DFT results

Compound, Space group, System, Method, Remark, Theoretical bandgap energy [eV], measured
β-cristobalite silicon dioxide, "I-42d, no. 122", +6.75% shear strain between [100] and [001], revPBE0, -, 8.27, "unstrained SiO2 (hexagonal, P3121): band gap 8.9 eV (direct)"
RbKC2, Pmmn, -, TASK, -, 5.18, -
Al10MgO16, "R3m, no. 160", -, r2SCAN, -, 5.55, -
SrBa3Ge2O8, "Amm2, no. 38", +1.5% shear strain between [100] and [010], mBJ, -, 4.15, -
Ni3Pd2PtMn4, "P4mm, no. 99", -, HSE06, doubtful: it relaxed to a cell whose proportions differ from the given one's by over 8%, 0.00, -
TlCrF6, R-3, +1.5% biaxial strain in the (0001) plane, r²SCAN+rVV10, -, 1.64, -
HgCu2Sr2O2Se2, "I4/mmm, no. 139", -, GAM, -, 0.00, -
C5RuSe5, C2/c, at 8 GPa, HSE06, -, 0.92, -
Pb3Sb2O8, "C2/m, no. 12", +3% biaxial strain in the (001) plane, HSE06, -, 2.94, -
MgCd7Te8, I-42m, -, r2SCAN, -, 1.38, -
hemusite (MoSnCu6S8), -, -, HSE06, -, 1.67, -
Rh3Ti5, "Im-3m, no. 229", -, r2SCAN, -, 0.00, -
Cd6Pb2Se7S, "Cm, no. 8", on the lattice of Pb2Sn6Se7S, r²SCANh, -, 1.46, -
Cu4FeS5, "I-4, no. 82", -, HSE06, -, 0.00, -
Mn2Mo3Pt2Ni3, P4/mmm, on the lattice of Mn2Fe3Pt2Ni3, AM05, -, 0.00, -
CoMgK2H6, "P-3m1, no. 164", at 2.5 GPa, PBEsol, -, 0.00, -
C8H4P2, "P2_1/c, no. 14", -, DD-RSH-CAM, -, 3.69, -
Nb7Mo, P4/mmm, -0.75% biaxial strain in the (110) plane, HSE06, -, 0.00, -
CdNb8, "I4/mmm, no. 139", -, HISS, -, 0.00, -
PbIn2S5, "P1, no. 1", on the lattice of In2SnS5, r²SCANh, -, 1.80, -
NbTlO4, "P2/c, no. 13", on the lattice of InNbO4, HSE06, -, 3.89, -
FeCo9Ni2, P3m1, -, LDA, -, 0.00, -
orthorhombic calcium zirconium oxide, "Pnma, no. 62", -, HSE06, -, 5.68, -
ScRhGeAl4, "P4/mmm, no. 123", -, PBEsol, -, 0.00, -